Computed values

CuAl$_{7}$ in C2/m, -3.6% (001) biaxial strain, out-of-plane dimension fixed | r²SCAN (remark: doubtful) | ΔE vs. the undeformed cell 32.22 meV atom⁻¹